Within DFT (r2SCAN), a Zn atom (bonded to 4 O; 3.73 Å from the defect) at interstitial H (charge -1; as a hydroxyl; nearest metals Ga at 2.4 Å, Zn at 2.6 Å, Zn at 2.7 Å, Zn at 2.8 Å and Zn at 2.8 Å) in amorphous gallium-zinc oxide (1:5 Ga:Zn) (remark: not checked against measurements; a learned potential made the glass; metals trap two of the electrons, and in HSE06 such forms are almost never as stable as charge +1; includes a lasting rearrangement of the glass; without the cell's charged background, about 0.2 eV higher per unit of positive charge; with the core hole its sign may differ) is found to have an initial-state Zn 1s binding-energy shift (relative to its element's mean in the defect-free film) of 0.21 eV and an initial-state Zn 1s binding-energy shift (relative to the same atom without the defect) of 0.02 eV.
A Zn atom (bonded to 4 O; to 5 O without the defect; 2.95 Å from the defect) at an O vacancy holding one H (charge -1; as H on metal; the missing O was bonded to 2 In and 1 Zn; nearest metals In at 1.7 Å, Zn at 1.8 Å, In at 2.6 Å, Zn at 2.8 Å and In at 3.0 Å) in amorphous indium-zinc oxide (1:5 In:Zn) was studied in DFT (r2SCAN) (remark: not checked against measurements; a learned potential made the glass; it may ionize in a larger cell; metals trap two of the electrons, and in HSE06 such forms are almost never as stable as charge +1; without the cell's charged background, about 0.2 eV higher per unit of positive charge; with the core hole its sign may differ), where its initial-state Zn 1s binding-energy shift (relative to its element's mean in the defect-free film) equals -0.51 eV and its initial-state Zn 1s binding-energy shift (relative to the same atom without the defect) equals -0.03 eV.